Computed values

At the DD-r²SCAN level, the complex formed by a C interstitial and O at an interstitial site (C_i–O_i) in 4H-SiC (net spin 0 μB at charge +2 and 1 μB at charge +1) (remark: such values missed their lab check) shows a ΔE_rel at q = +2, initial geometry q = +1 of 0.45 eV, an electron–phonon coupling strength (Huang–Rhys factor) in charge state +2, from the geometry of charge state +1 of 5.5, an accepting-mode phonon energy ħΩ for charge state +2, along the +2/+1 configuration coordinate of 75 meV, a ΔE_rel at q = +1, initial geometry q = +2 of 0.44 eV, an electron–phonon coupling strength (Huang–Rhys factor) in charge state +1, from the geometry of charge state +2 of 5.5 and an accepting-mode phonon energy ħΩ for charge state +1, along the +2/+1 configuration coordinate of 74 meV.